formula & case & functional & remark & film-to-electrode O transfer energy ΔE [eV] \\
\hline
a shorted capacitor of polar (Pca21) Hf0.5Zr0.5O2 (001) between O-ended RuO2(100) electrodes & 8 cation planes thick, ordered alloy, rutile RuO2 strained to fit the film, abrupt single-domain model, polarization counted from cubic fluorite, polarized from bottom to top, with one O moved from the film's outermost layer into the electrode at the top interface, one per 79 Å², neutral cell & PBEsol on r2SCAN+rVV10 geometries & not checked against measurements; an energy is sensitive to spin; the moved atom left the layer that it was put in; the defect is spread over several sites; an unfinished lab check has two electrodes in the wrong order; the film became distorted at an interface & 4.11 \\
a shorted capacitor of polar (Pca21) Hf0.5Zr0.5O2 (001) between W(110) electrodes & 8 cation planes thick, ordered alloy, bcc W strained to fit the film, abrupt single-domain model, polarization counted from cubic fluorite, polarized from bottom to top, with one O moved from the film's outermost layer into the electrode at the top interface, one per 79 Å², neutral cell & LDA on r2SCAN+rVV10 geometries & not checked against measurements; an unfinished lab check has two electrodes in the wrong order & 2.88 \\